Calculated properties

Compound; Space group; System; Method; Remark; Highest optical phonon frequency at Γ [cm-1]
WTa5N6; P-6, No. 174; -; DFT (PBEsol); without LO-TO splitting; 685
AgCuGe2N2O2; Pm, No. 6; -; MACE-MPA-0 (machine-learned potential); without LO-TO splitting; 766
AlWO4; C2/m, No. 12; (010) plane strained biaxially by -1%; PET-OMat-S+D3(BJ) (machine-learned potential); "doubtful; without LO-TO splitting"; 858
ordered Hg0.75Cd0.25Se0.5Te0.5; R3m, No. 160; in the Hg3ZnSe2Te2 lattice; r2SCAN meta-GGA; without LO-TO splitting; 178
Ga2PdRu; Fm-3m, No. 225; -; HSE06 hybrid DFT; without LO-TO splitting; 196
InCu2; Cmcm, No. 63; (001) plane strained biaxially by +1.5%; r2SCAN meta-GGA; without LO-TO splitting; 223
Ba4Ge2SeS7; P1; -; PET-OMat-S (machine-learned potential); without LO-TO splitting; 381
Li2VI3F; Immm; -; r2SCAN meta-GGA; without LO-TO splitting; 450
L21 InNi2Ti; -; -; DFT (PBEsol); without LO-TO splitting; 223
Cd2AsI; I-42d, No. 122; at 1 GPa; r2SCAN meta-GGA; without LO-TO splitting; 253
ordered In0.6Al0.4P; I-4m2, No. 119; (001) biaxial strain, ε_∥ = +2%, ε_⊥ = 0; r2SCAN meta-GGA; without LO-TO splitting; 411
Al3ZnHf2; R-3m, No. 166; -; PET-MAD-S 1.6 (machine-learned potential); without LO-TO splitting; 473
TiRh2Al3; P4/mmm; +0.75% biaxial strain in the (001) plane; HSE06 hybrid DFT; without LO-TO splitting; 404
MoCs2O2S2; C2/c, No. 15; (001) plane strained biaxially by -3.6%; DFT (PBEsol); without LO-TO splitting; 873
ordered Mg0.5Cd0.5SiP2; I-4, No. 82; (001) biaxial strain, ε_∥ = +2.4%, ε_⊥ = 0; HISS; without LO-TO splitting; 483
FeLa2MgS6; R-3, No. 148; -; DFT (PBEsol); without LO-TO splitting; 365